Computed values

- hexagonal H6SiC2P2O6 in P63, #173: r²SCAN+rVV10 atomic volume 10.7 Å³/atom
- orthorhombic calcium copper oxide CaCu2O4 in Fmmm, #69: r2SCAN net magnetic moment μ 0.00 μB/atom
- orthorhombic lanthanum lutetium titanium oxide LaLuTiO5 in Pnma, #62: HSE06 calculated bandgap 5.18 eV
- cubic FeNiAl2 intermetallic in Fm-3m, #225, (1 1 1) facet: r2SCAN γ_surf 2.16 J m-2